DFT results

Task: estimate the PBEsol result for the (100) surface of Zr2PtSi2Ge in Pmn21 (8.1 Å film).
Answer: surface formation energy 1.7 J/m2

Q: What does r²SCAN give for HgZnSTe in P-4m2?
A: The unit cell dimension a is 4.235 angstrom and the c-axis length is 12.07 angstrom.

Q: What does PBEsol give for a (110)-oriented Au₄RhY₅ surface in No. 123 (slab thickness = 7.5 Å)?
A: The E_vac − EF is 3.4 eV.

Q: What does r²SCAN give for Se₄Ta₂Ti in No. 12?
A: The ΔHf is -1.0 eV per atom.

Q: What does r²SCAN give for Se replacing Te (site 2 of 3) in ordered Ba₀.₈Sr₀.₂Te in No. 166 (sublattice concentration 1/20)?
A: The unit cell dimension a is 4.929 angstrom, the c-axis length is 60.40 angstrom, the mean dopant-site bond length (CN = 6) is 3.415 angstrom and the volume change per atom is -0.858 %.

Task: estimate the PBEsol result for Ge₂Mn₃ in No. 166.
Answer: bulk elastic modulus 179 GPa

Task: estimate the PBEsol result for the neutral Se self-interstitial in scandium sesquiselenide (Sc₂Se₃) in No. 163 (40-atom simulation cell).
Answer: calculated largest Eg near the Fermi energy 0.671 eV and calculated ε(lowest unoccupied) − ε(highest occupied) 0.671 eV
When undoped Sc2Se3 (Fddd) is measured, the band gap is 2.13 eV.

Q: What does HSE12 give for the (100) surface of SrCo2Ga5 in Immm (5.9 Å film) (remark: doubtful: it includes the strain energy of another functional's geometry)?
A: The surface formation energy is 1.2 J/m2.

Task: estimate the rev-vdW-DF2 result for a two-dimensional (2D) nanosheet of As₂SSe₂ in No. 166 (1L).
Answer: conduction band minimum below the vacuum level 4.7 eV

Task: estimate the r2SCAN+SOC result for the (10-10) surface of Sc2InN in P63/mmc (14.0 Å film) (remark: doubtful: it includes the strain energy of another functional's geometry).
Answer: surface formation energy 1.8 J/m2

Q: What does HSE06 give for ordered ZrRhIn₀.₂₅Ga₀.₇₅ in No. 44 (remark: doubtful: it includes the strain energy of another functional's geometry)?
A: The ΔH_mix relative to ZrRhGa (P-6m2) and ZrRhIn (P-6m2) is 5.709 meV per atom.

Task: estimate the r²SCAN result for the (110) surface of Ag2In3 in C2/m (9.0 Å film).
Answer: surface formation energy 0.5 J/m2

Q: What does rVV10 give for HfS₆SnTa in No. 156?
A: The D(E) averaged from about 0.4 eV below to about 0.4 eV above EF is 0.258 states/eV per atom.

Q: What does rVV10 give for a sheet of W2ReS4Se2 in Cm (2 layers)?
A: The D(E) averaged from about 0.2 eV below to about 0.2 eV above EF is 0.564 states/eV per atom.

Q: What does r²SCAN give for In₄IrLa in No. 51?
A: The ΔHf is -0.5 eV per atom.

Q: What does LDA give for a (100)-oriented AgBaMg₂Si surface in No. 107 (slab thickness = 6.8 Å)?
A: The E_vac − EF is 3.6 eV.

Q: What does PET-MAD-S 1.6 (machine-learned potential) give for a (110)-oriented GeIrTa surface in No. 216 (slab thickness = 10.5 Å)?
A: The surface formation energy is 2.4 J/m2.

Task: estimate the MS-PBEl result for a neutral Mo monovacancy in MoN₄TiV₂ in No. 156 (vs. pure elements, 32 atoms/cell) (remark: doubtful: it includes the strain energy of another functional's geometry).
Answer: defect formation enthalpy ΔHf 2.5 eV

Q: What does SevenNet-0 (machine-learned potential) give for Cd₂F₅K in No. 71 (remark: without LO-TO splitting)?
A: The highest phonon wavenumber at q = 0 (without LO–TO splitting) is 412 cm-1.

Task: estimate the PET-OMat-S (machine-learned potential) result for Li at a substitutional site in body-centered cubic vanadium metal (sublattice concentration 1/32).
Answer: substitutional energy 1.6 eV

Q: What does r²SCAN give for Zr substituting for Ta (site 2 of 2) in TaNb3P4 in Cm (1 in 4)?
A: The substitutional energy is -0.4 eV.

Task: estimate the r2SCAN+D3(BJ) result for B replacing C (next to 2 Hf and 4 Zr) in C₂HfN₅Zr₆ in No. 44 (sublattice concentration 1/4).
Answer: D(E) averaged from about 0.4 eV below to about 0.4 eV above EF 0.260 states/eV per atom

Q: What does MACE-MPA-0 (machine-learned potential) give for a (10-10)-oriented Mo₅Ta surface in No. 164 (slab thickness = 3.9 Å)?
A: The surface formation energy is 2.8 J/m2.

Task: estimate the r²SCAN result for AuHfNb in No. 129.
Answer: unit cell dimension a 3.448 angstrom and c-axis length 9.473 angstrom

Q: What does r2SCAN+SOC give for Au replacing Ag (site 3 of 7) in Ag₇Al₃ in No. 6 (sublattice concentration 1/28) (remark: doubtful)?
A: The D(E) averaged from about 0.4 eV below to about 0.4 eV above EF is 0.238 states/eV per atom.

Task: estimate the HSE06 result for the (010) surface of SrCO3 in P21/m (7.6 Å film).
Answer: conduction band minimum below the vacuum level 1.6 eV

Task: estimate the r2SCAN+D3(BJ) result for a (100)-oriented In₂La₄O surface in No. 139 (slab thickness = 12.2 Å).
Answer: surface formation energy 1.0 J/m2

Task: estimate the LDA result for a (010)-oriented ordered PbS₀.₇₅Se₀.₂₅ surface in No. 11 (slab thickness = 4.2 Å).
Answer: ionization potential 5.0 eV

Q: What does r2SCAN+SOC give for a (110)-oriented AuGaZn₄ surface in No. 123 (slab thickness = 4.8 Å)?
A: The calculated band gap is 0.0 eV.

Q: What does HSE06 give for a (010)-oriented ordered InAs₀.₄Sb₀.₆ surface in No. 44 (slab thickness = 11.2 Å)?
A: The calculated Eg (direct) is 0.950 eV.
Measurements on bulk InAs0.4Sb0.6 (alloy, F-43m) find an optical gap of 0.1 eV (298 K, approximate composition of gap minimum; may be raised by Moss-Burstein shift, optical absorption).

Q: What does r2SCAN+rVV10 give for Si replacing S (site 3 of 3) in hafnium trisulphide (HfS₃) in No. 11 (sublattice concentration 1/24)?
A: The total magnetization of the cell is 2 μB and the highest spin magnetic moment among all atomic sites is 0.618 μB.

Q: What does r2SCAN+D3(BJ) give for a two-dimensional (2D) nanosheet of ITeV in No. 11 (1L)?
A: The ΔHf is -0.7 eV per atom.